Simulation summary

La2Cu2Au3 (space group C2/m), on the lattice of La2Pd2Au3; TASK; density of states within about 0.2 eV of the Fermi level: 0.552 states/eV per atom
Mg2Sc2S3Te2 (space group #164), in the Mg2Al2S3Te2 lattice; HSE06+D3; theoretical smallest direct gap: 2.393 eV
Cd2CoC10N4O8H14Cl4 (space group #2); r²SCAN+rVV10; theoretical band gap: 1.75 eV
MgCd2HgS4 (space group I-42m); GGA-PBEsol; median energy of the optical transitions: 5.403 eV
Ru4IrPdGe2 (space group #115), in the Fe4IrPdGe2 lattice; HSE (remark: doubtful: it relaxed to a cell whose proportions differ from the given one's by over 8%); theoretical band gap: 0.00 eV
Hf4InC2As (space group #187); MACE-MPA-0 (machine-learned potential); volume: 16.8 Å³/atom
CuRhF6 (space group #148); r²SCAN; volume: 11.4 Å³/atom
C15 ScIr2 (space group #227); mBEEF; density of states within about 0.2 eV of the Fermi level: 0.679 states/eV per atom
Pd3Cu7 (space group #12), -1.2% strain applied along the [001] axis; r²SCAN; density of states within about 0.2 eV of the Fermi level: 0.296 states/eV per atom; energy relative to the unstrained cell: 1.050 meV/atom; uniaxial stress, positive in tension: -2.323 GPa
Hg4SnS5 (space group R-3m); vdW-DF-C09; theoretical band gap: 0.00 eV
WAsS5 (space group #15); HSE; theoretical band gap: 0.00 eV
α-Ga4GeO8 (space group #12), +3% uniaxial deformation along [010], cell otherwise fixed; GFN1-xTB (tight binding); energy relative to the unstrained cell: 7.388 meV/atom; uniaxial stress, positive in tension: 6.621 GPa